DFT results

Task: estimate the r2SCAN meta-GGA result for a (1 0 0)-oriented NdIrSi3 surface [I4mm, no. 107].
Answer: surface energy 1.30 J/m²